Task: estimate the ωB97M-V/SMD//B3LYP-D4 with no outer waters result for aqueous [Mn(C4H4O6)(H2O)3] (octahedral, sextet, ligand bound by 1 alcohol OH and 2 carboxyl O, protonated at alcohol O and coordinated alcohol O; ligand, in any protonation state: L-tartrate).
Answer: HOMO energy -9.074 eV, LUMO energy (may be a diffuse state) 0.516 eV, continuum solvation energy -312.6 kJ/mol and dipole moment 26.74 D

Q: What does hybrid DFT (HSE06) give for a silicon-for-phosphorus substitution (Si_P) in ZB indium phosphide (remark: not checked against measurements)?
A: The emission width at 300 K (electron capture at charge 0) is 0.24 eV.